Calculated properties

Task: estimate the r²SCAN+rVV10 result for a gain peak (mostly the rock of CH3 bonded to N) in the infrared difference spectrum (after less before, reacting groups only, field normal to the surface, 20 cm-1 line width) of the step SiMe3(NMe2) → SiMe3* + NMe2* on bare α-quartz SiO2(0001), closed by siloxane bridges (1.4 nm² cell) (remark: not checked against measurements; the product may have lower forms).
Answer: IR band strength gained per cell, quoted for a single line with the same peak height 23 km/mol

Q: What does r²SCAN+rVV10 give for a gain peak (mostly the Si-H stretch of SiH bonded to Ge and two Si) in the infrared difference spectrum (after less before, reacting groups only, field normal to the surface, 20 cm-1 line width) of the step SiH3CH3(g) → SiH2CH3* + H* (at two bonded surface atoms (bare Ge and bare Ge)) on otherwise H-covered Si(110) (1.3 nm² cell) (remark: not checked against measurements; the product may have lower forms)?
A: The IR band strength gained per cell, quoted for a single line with the same peak height is 7.5 km/mol.